Calculated properties

According to r²SCAN, monoclinic Al2TaNbO8 (Cm) (remark: doubtful: the cell and its end members may not have kept one structure) has an energy of mixing from AlTaO4 and AlNbO4 in the Cmc21 structure of 1.385 meV/atom.